1. zinc-blende AlAs, C substituting for As: r2SCAN Q_Bader(C), q = -1 -2.90 e
2. PCl3/H/Si0.5Ge0.5(100)-(2×1) with 1 ML H, i.e. one H per surface dimer atom, coverage 0.82 per nm², intact: HSE06-D3//r²SCAN+rVV10 (remark: not checked against measurements; one random arrangement of the alloy) electronic adsorption energy ΔE_ads, exothermic negative -0.50 eV
3. isolated neutral N–S diatomic system, lowest electronic state found, head-on collision, by centre-of-mass energy: scalar-relativistic ωB97M-V (remark: not checked against measurements) r_min at 1000 eV 0.3174 Å, r_min at 3000 eV 0.1874 Å
4. β-Si3N4, vacancy-Mg pair (V_N–Mg_Si), on the N site with 3 Si neighbours at a mean 1.73 Å, net spin 0 μB at charge +1 and 1 μB at charge 0: HISS (remark: one charge is never the lowest (negative U); such values missed their lab check) PL FWHM (0 K, electron capture, initial charge +1) 0.64 eV